First-principles data

monoclinic CsRbLi4Cl6 (No. 12) was studied in PBEsol, where its volume equals 23.1 Å³ per atom.
Within PET-MAD-S 1.6 (machine-learned potential), orthorhombic BeMg2ZnSeTe3 (No. 38) is found to have a bulk modulus of 45 GPa.